Within B1WC, PbFeC2O6 (#166) is found to have a total magnetic moment per atom of 0.40 Bohr magnetons per atom.